A surface Mo atom (bonded to 10 Mo, and to C and In of the adsorbate; level with the adsorbate-free surface's top heavy atom) beside the adsorbed product of the step InMe3 → InMe2* + Me* on bare Mo(110) (coverage 0.89 per nm²) was studied in PBEsol ΔSCF on r²SCAN+rVV10 geometries (remark: its lab check passed, but had no case like this; the product may have lower forms), where its core-level Mo 3d5/2 binding energy (from the Fermi level, calibrated to one measured line) equals 227.70 eV and its core-level Mo 3d5/2 binding-energy shift (relative to the substrate's own line) equals -0.19 eV.